Computed values

Formula & Space group & Case & Functional & Remark & Root-mean-square displacement of the atoms from their lattice sites [Å] & Largest principal strain against the perfect crystal at equal volume (in any cell, uncertain by up to 2 points) [%] \\
\hline
Al₃Sc & Pm3̄m, cubic & randomly distributed Cu_Al substitutional defects, Al-site fraction 8%, overall site fraction 5.8/100 & DFT-PBEsol & - & 0.06 & 0.2 \\
Cu & Fm3̄m, cubic & randomly distributed Co_Cu substitutional defects, c = 12.0/100 per lattice site, FM starting guess & DFT-PBEsol & from only two cells & 0.03 & 0.2 \\
Mo & Im3̄m, cubic & randomly distributed Zn_Mo substitutional defects, 3.0 for every 100 atomic sites of the perfect crystal & DFT-PBEsol & - & 0.02 & 0.1 \\
CuAl₂ & I4/mcm, tetragonal & randomly distributed Ti_Al substitutional defects, Al-site fraction 9%, overall site fraction 6.2/100 & DFT-PBEsol & - & 0.12 & 0.8 \\
Ni3Al & Pm-3m & randomly placed Ni vacancies, 12.0 per 100 lattice sites, or 16% of the Ni sites, begun with parallel moments & DFT-PBEsol & a cell changed shape, which a film might not allow & 0.14 & 3.9 \\